DFT results

## monoclinic hafnium oxide in P21/c, #14, Ba(Hf)–Ba(Hf) pair, charge -1, spin 1/2, about C1 symmetry, nucleus: Hf with 7 O at 2.07 to 2.32 Å, 3.79 Å from the atom with the most spin
DD-PBE0 on HSE06 geometries results
remark: this charge is never the stable one; the isotropic part lacks core polarization
isotropic ¹⁷⁷Hf hyperfine coupling a: 11.5 MHz
axial ¹⁷⁷Hf hyperfine coupling b (A∥ = a + 2b): 4.02 MHz

## HfZrO4 (HZO) in Pc, #7, N(O)–C(O) pair, polar orthorhombic phase, Hf and Zr in alternate (001) planes, charge 0, spin 1/2, on the O site with 2 Hf and 2 Zr at a mean 2.19 Å and the O site with 2 Hf and 2 Zr at a mean 2.19 Å, about C1 symmetry, nucleus: Hf with 6 O at 2.02 to 2.26 Å and 1 N at 2.56 Å, 3.6 Å from the atom with the most spin
DFT-HSE06 results
remark: the isotropic part lacks core polarization
isotropic ¹⁷⁷Hf hyperfine coupling a: 29.1 MHz
axial ¹⁷⁷Hf hyperfine coupling b (A∥ = a + 2b): 2.73 MHz